Computed values

At the HSE03 level, a 2D form of GST124 (R3m) (1-layer) (remark: doubtful) shows an ionization energy of 4.74 eV.
According to r²SCAN+rVV10, a sheet of HfZr2TiSe8 (P2/m) (2 layers) has an ionization energy of 5.78 eV.